Formula, Space group, Theory, "min[E_CB2(k) − E_CB1(k)] for k near the CBM (HSE06, up to 5 eV) [eV]"
trigonal GaSiO₃, P-31m, HSE06, 1.92
monoclinic CaBa₂P₂, P2₁/c, HSE06, 0.15
alpha-Ga₄GeO₈, -, HSE06, 2.79
orthorhombic ZnMg₂Se₂S, Cmc2₁, HSE06, 1.02
monoclinic BaB₂S₄, Cc, HSE06, 0.56
MgHgSe2, I-42d, HSE06, 2.12